DFT results

Q: What does r2SCAN+U give for CoBiSrSbO₆ (space group R3, #146)?
A: The formation energy per atom is -1.91 eV per atom.

Task: estimate the r2SCAN+U result for CaYNiF7 (space group P21).
Answer: volume per atom 12.7 A^3/atom

Q: What does DFT-r2SCAN give for Zr2Nb6Mn9Si2 (space group P-6m2) (remark: the magnetic order is undecided)?
A: The total magnetic moment per atom is 0.13 μB per atom.

Q: What does DFT-r2SCAN give for the (001) surface of Rb₃SiTe₃ (space group C2/m, #12)?
A: The surface energy is 0.26 J/m².

Task: estimate the r2SCAN+rVV10 result for In₂V₂Te₅ (indium vanadium telluride) (space group P3m1, #156).
Answer: D_calc 6.17 g/cm^3, ΔE vs. competing phases 91 meV per atom, cohesive energy 3.51 eV per atom and Fermi-level density of states 0.43 per eV per atom

Q: What does DFT-r2SCAN give for GdNi₂O₄ (gadolinium nickel oxide) (space group Fd3̄m, #227)?
A: The theoretical E_gap is 0.00 eV.

Task: estimate the DFT-r2SCAN result for La₃PdAlS₇ (lanthanum palladium aluminum sulfide) (space group P6₃, #173).
Answer: formation energy per atom -1.91 eV per atom

Task: estimate the r2SCAN+rVV10 result for Na₃CdBiO (sodium cadmium bismuth oxide) (space group Cmcm, #63).
Answer: volume per atom 21.7 A^3/atom

Q: What does r2SCAN+rVV10 give for Mg₂FeO₅H₂ (space group P6₃/mmc, #194)?
A: The total magnetic moment per atom is 0.00 μB per atom.

Q: What does r2SCAN+U with independent particles and HSE06's gap give for ferberite (ferrous tungstate) (gap: HSE06, wavelength: 589, thickness: 500)?
A: The spread in the absorption edge across light polarizations is 0.12 eV, the linear absorption coefficient at a wavelength of 589 nm is 0.00 per μm, the theoretical maximum solar cell efficiency for a film 500 nm thick is 13.0 % and the electronic contribution to the relative permittivity at the independent-particle level is 5.35.

Q: What does AFQMC on cohesion (against r2SCAN) give for triberyllium diphosphide (space group P6₃/mmc, #194)?
A: The AFQMC correction to E_coh is -0.17 eV per atom.

Q: What does DFT-r2SCAN give for VCu intermetallic (space group Cmmm, #65)?
A: The D_calc is 7.70 g/cm^3, the ΔE vs. competing phases is 17 meV per atom, the cohesive energy is 4.27 eV per atom and the Fermi-level density of states is 0.61 per eV per atom.

Task: estimate the r2SCAN+rVV10 result for palladium(IV) oxide (space group P3̄m1, #164).
Answer: G-modulus 54 GPa and modulus of elasticity 133 GPa

Task: estimate the DFT-r2SCAN result for the (101̄) surface of YZr₄O₉ (yttrium zirconium oxide) (space group P1, #1).
Answer: surface energy 0.95 J/m²

Task: estimate the DFT-PBEsol result for ZrNb₂Fe₄Si (zirconium niobium iron silicide) (space group R3m, #160).
Answer: G-modulus 92 GPa and modulus of elasticity 240 GPa

Q: What does DFT-PBEsol give for ScTi₉Te₁₂ (scandium titanium telluride) (space group C2/m, #12) (remark: the magnetic order is undecided)?
A: The total magnetic moment per atom is 0.00 μB per atom.

Task: estimate the r2SCAN+U result for Sr₂CrRuO₆ (strontium chromium ruthenium oxide) (space group P4/mcc, #124).
Answer: D_calc 5.98 g/cm^3 and ΔE vs. competing phases 26 meV per atom

Q: What does DFT-HSE06 give for Ba₃B₂Te₆ (space group R3̄c, #167)?
A: The theoretical E_gap is 2.39 eV.

Q: What does r2SCAN+U give for MgV₄O₅ (magnesium vanadium oxide) (space group C2/m, #12)?
A: The formation energy per atom is -2.13 eV per atom.

Q: What does revTPSS give for Heusler FeCo₂Ge?
A: The volume per atom is 11.3 A^3/atom.

Q: What does r2SCAN+rVV10 give for Sn₃P₂O₄ (space group P3, #143) (remark: the crystal is unstable)?
A: The O₂ release energy is 5.48 eV per molecule.

Q: What does DFT-r2SCAN give for YPt₇Al₄ intermetallic (space group Immm, #71) (spin polarization neglected)?
A: The D_calc is 14.09 g/cm^3, the cohesive energy is 5.94 eV per atom and the Fermi-level density of states is 0.323 per eV per atom.

Q: What does DFT-HSE06 give for RaAc2O4 (space group Pnma)?
A: The formation energy per atom is -3.09 eV per atom.

Task: estimate the DFT-r2SCAN result for Fe2IrGa (space group P4/mmm).
Answer: total magnetic moment per atom 1.52 μB per atom